Computed values

Formula & Symmetry & System & Method & Result \\
\hline
B19 PtTi & - & - & DFT-HSE06 & mean density of states in a window of roughly ±0.2 eV centred on E_F 0.647 states/eV per atom; average v_F 4.382 10⁵ m/s \\
RuTi5 & Cmmm, #65 & - & r²SCAN+SOC & mean density of states in a window of roughly ±0.2 eV centred on E_F 1.115 states/eV per atom \\
orthorhombic black elemental phosphorus & - & -2.25% uniaxial strain along [100], other dimensions held & LDA (VWN) & mean density of states in a window of roughly ±0.2 eV centred on E_F 0.043 states/eV per atom \\
TaV2W3 & Amm2, #38 & on the lattice of TaNb2W3 & DFT-r2SCAN & mean density of states in a window of roughly ±0.2 eV centred on E_F 0.946 states/eV per atom; (ρλ)_avg over directions 7.717 10⁻¹⁶ Ω m² \\
CTaTi2 & P63/mmc, #194 & - & DFT-PBEsol & mean density of states in a window of roughly ±0.2 eV centred on E_F 0.917 states/eV per atom \\
titanium triselenide (TiSe3) & Cmcm, #63 & - & rev-vdW-DF2 & mean density of states in a window of roughly ±0.2 eV centred on E_F 0.206 states/eV per atom \\
In3Zr5 & Cmmm, #65 & on the lattice of Ti5In3 & DFT-HSE06 & mean density of states in a window of roughly ±0.2 eV centred on E_F 0.501 states/eV per atom \\
Nb2Mn3Si & R-3m & - & OFR2 & mean density of states in a window of roughly ±0.2 eV centred on E_F 0.843 states/eV per atom; spin polarisation near the Fermi level 61.19 %; maximum atom-resolved spin moment 1.246 Bohr magnetons \\
In2Ni3Te2 & R-3m, #166 & - & vdW-DF3-opt1 & mean density of states in a window of roughly ±0.2 eV centred on E_F 0.529 states/eV per atom \\
Ga2Mg & P-62m, #189 & - & DFT-r2SCAN & mean density of states in a window of roughly ±0.2 eV centred on E_F 0.372 states/eV per atom; directionally averaged bare plasma frequency 9.353 eV; bare in-plane plasma frequency ω_p,ab 9.073 eV; intraband plasma frequency ω_p (E ∥ c) 9.888 eV; (ρλ)_avg over directions 7.510 10⁻¹⁶ Ω m²; ρ_0λ within the basal plane 8.091 10⁻¹⁶ Ω m² \\
PdPt & C2/m & - & rVV10 & mean density of states in a window of roughly ±0.2 eV centred on E_F 2.102 states/eV per atom; average v_F 2.681 10⁵ m/s \\
AuBi3Co & P21/m, #11 & +2% biaxial strain in the (001) plane & DFT-r2SCAN & mean density of states in a window of roughly ±0.2 eV centred on E_F 0.579 states/eV per atom; strain energy E_s 4.842 meV/atom; average of the two in-plane principal stresses (tension taken as positive) 1.597 GPa \\